First-principles data

Formula & Symmetry & expt. & Theory & Theoretical band gap [eV] \\
\hline
Rb3GeS3 & C2/m & - & HSE06 & 3.35 \\
Nb₂AuC & No. 160 & - & r2SCAN & 0.00 \\
Fe₂Pt & No. 141 & - & r2SCAN & 0.00 \\
CaRh₄Ga₂Si & No. 166 & - & HSE06 & 0.00 \\
C₂₈H₃₄N₄O₄ & No. 2 & - & HSE06 & 3.34 \\
Rb₄VSe₄ & No. 137 & - & HSE06 & 1.88 \\
Ca2SnS4 & Pbam & Ca2SnS4 (orthorhombic): band gap 2.32 eV & HSE06 & 1.71 \\
K₅PtAuO₂ & No. 123 & - & HSE06 & 0.75 \\
C₂₀H₃₆Cl₂CuN₁₂O₈ & No. 2 & - & HSE06 & 3.59 \\
NaTlOsCl6 & C2 & - & HSE06 & 1.47 \\
NbOIBr₂ & No. 5 & - & HSE06 & 1.96 \\
ScRuIrSn & No. 216 & - & HSE06 & 0.00 \\